- reaction Cu(acac)* + H* → Cu* + Hacac* on Al/Cu-terminated θ-CuAl2(101), Hacac: acetylacetone (enol), acac: acetylacetonate: rev-vdW-DF2 (remark: the surface itself rearranges; a lower path, on which other bonds change too, may exist; an earlier saddle may be higher) r(Cu···O) of the scissile bond in the transition structure 3.48 Å, dTS(O-H), forming bond 1.15 Å, magnitude of the TS imaginary frequency with the slab atoms held fixed 758 cm^-1, net atomic Bader charges summed over the adsorbate in the transition state -1.85 e, ZPE correction to the forward barrier -0.06 eV